crystal & space group & expt. & functional & result \\
\hline
SnGe$_4$Si$_3$ & Amm2 & - & r2SCAN+rVV10 & density 4.49 g/cm^3; decomposition energy (negative if stable) 62 meV atom⁻¹; atomization energy per atom 4.21 eV/atom \\
α-Ta$_2$C & P-3m1 & density = 15.1 g/cm³ (298 K); Ta2C (hexagonal): cohesive energy = 8.58 eV per atom (atomization energy from thermochemical data at 298 K) & r2SCAN & density 14.99 g/cm^3; atomization energy per atom 8.54 eV/atom; N(E$_F$) 0.209 per eV per atom \\
InTe$_2$Se & P2$_1$/m & - & r2SCAN+rVV10 & density 6.24 g/cm^3; decomposition energy (negative if stable) 84 meV atom⁻¹; atomization energy per atom 2.86 eV/atom; N(E$_F$) 0.18 per eV per atom \\
BeGaAlGeN4 & Pc & - & r2SCAN & density 4.84 g/cm^3; decomposition energy (negative if stable) 20 meV atom⁻¹; atomization energy per atom 5.09 eV/atom \\